Simulation summary

## Si(100)-(2×1), with one OH and one H on each dimer, and every OH on the same side of the row, C atom (in C5H8O2; bonded to 3 H and C; one of 2 alike) of reacted acetylacetone (enol) (inserted into a surface Si-Si bond), coverage 0.85 per nm²
HSE06 ΔSCF on r²SCAN+rVV10 geometries results
remark: other products may be lower
C 1s core-level binding energy (CLBE, from the surface's pre-adsorption vacuum level, aligned to one measured peak): 289.04 eV

## Pd in place of one Al atom in the top plane of the Al/Ni-terminated NiAl(110) surface
RPBE on rescaled rev-vdW-DF2 geometries results
remark: the same calculation in rev-vdW-DF2 missed its lab check on pure metals
formation energy of substitutional Pd on the Al site (referenced to the elemental solids): 0.74 eV
solute segregation energy (zero at the corresponding site 4.2 Å deep, negative where this site is more stable): -0.03 eV

## dried amorphous SiO2 surface exposing strained Si sites (free OH density 1.4 nm⁻²), reaction O-H* + HfCl4 → O-HfCl3* + HCl at a full inhibitor layer of butanethiol (bound by BuSH → C4H9S* + H*; 0.7 per nm²), 1.45 nm² cell
optB88-vdW//r²SCAN+rVV10 results
remark: not checked against measurements; one patch of a glass that a learned potential made; the slab has a lower form
saddle-point energy relative to the isolated reactants: -0.33 eV
transition-state energy relative to the adsorbed state: 0.72 eV
transition-state energy difference between the inhibited and uninhibited surfaces (inhibited − uninhibited, each at its best site): 0.10 eV
reaction energy with the products still adsorbed, referenced to the separated reactants: -0.47 eV
overall energy change of reaction from isolated reactants to isolated products: -0.20 eV

## H-covered Ge(110), reaction H(g) + H* → H2(g) (abstraction by a radical) at a surface Ge atom, 1.36 nm² cell
r²SCAN+rVV10 results
remark: not checked against measurements
reaction energy after desorption of the gaseous product, relative to the separated reactants: -1.50 eV
ΔE_rxn from the separated reactants to the adsorbed products, prior to desorption: -1.53 eV
E_des (product): 0.03 eV

## gas-phase EI fragmentation IrCl4 + e⁻ → [IrCl3]⁺ + Cl + 2e⁻
r²SCAN-D4//ωB97X-D3(BJ) results
remark: not checked against measurements; a ground state's spin is unsure
thermodynamic energy threshold E_thr at 0 K: 11.82 eV

## indium at the coincidence interface of copper (111) with silicon-terminated 3C-SiC(111), one solute atom per 0.72 nm², matched at 13:9 surface cells, rotated by 13.9°, SiC strained by -1.4% and -1.4%
r²SCAN results
remark: not checked against measurements; an idealized interface, with no sites tried inside the SiC; the conductor would break within itself first
ΔE_seg^s, bulk Cu substitutional site → Cu fracture surface (negative if segregation is favored): -1.23 eV

## gaseous SnH2(OH2)⁺, doublet, in loosely held pieces, cation of: aquadihydridotin
ωB97X-D3(BJ) results
Hirshfeld atomic charge of Sn: 0.60 e
spin population (Hirshfeld) of the tin atom: 0.94

## gas-phase dissociative electron attachment e⁻ + n-C4F9 → C2F5 + C2F4⁻, parent molecule: nonafluorobutyl radical
ωB97M-V//ωB97X-D3(BJ) results
remark: not checked against measurements
thermodynamic energy threshold E_thr at 0 K: 1.60 eV

## HF-mediated Ge–O bond scission in the GeO2 model cluster Ge(OH)3-OGe(OH)3 in water, 3 further explicit waters, etchant at 1 mol/L, associative path
ωB97M-V/SMD//B3LYP-D4 results
remark: this method missed its lab check
E_elec(RC) rel. to isolated reactants: -55.1 kJ/mol
electronic energy of transition state 1 (germanium–fluorine bond formation) referenced to the infinitely separated reactants: -38.8 kJ/mol
E_el(INT1, adduct) − E_el(separated reactants): -60.3 kJ/mol
electronic energy of TS2 (H transfer) relative to the separated reactants: -55.0 kJ/mol
electronic energy of the adduct intermediate IM2 with respect to the separated reactants: -61.9 kJ/mol
electronic energy ΔE of the third TS (rupture of the Ge–O bond) measured from the isolated reactants: -54.9 kJ/mol

## (010)-oriented freestanding β-Ga2O3 (C2/m) film 5 cation layers thick, indexed on a 12.2 × 3.0 × 5.8 Å cell, bare
one-shot HSE06 on r²SCAN+rVV10 orbitals and geometries results
remark: this method missed its lab check; it may have no barrier to the lower form; only metastable; the k-mesh can miss a band edge
E_vac − E_VBM(bulk) on the side with the higher vacuum level: 9.29 eV
ionisation energy from the bulk band edge (face with the lower vacuum level): 8.52 eV

## gas-phase dissociative electron attachment e⁻ + YH(OEt)2 → YH(OEt)⁻ + OEt
ωB97M-V//ωB97X-D3(BJ) results
remark: not checked against measurements; a structure keeps a stray imaginary mode
thermodynamic energy threshold E_thr at 0 K: 4.14 eV

## GaN, layered hexagonal, buckling suppressed by constraint, Lu dopant on 8.33% of cation sites, clamped to the wurtzite phase's (0001) plane at 0% biaxial strain, one quasi-random Ga44Lu4N48 cell
GGA-PBEsol results
remark: not checked against measurements
relative energy with respect to the wurtzite film: 489.3 meV per formula unit